Simulation summary

ordered LuAl0.5Ga0.5O3 (space group R3) / PBE0 (remark: doubtful: it includes the strain energy of another functional's geometry) / E_mix (ref. LuAlO3 and LuGaO3, both R3c) 8.615 meV atom⁻¹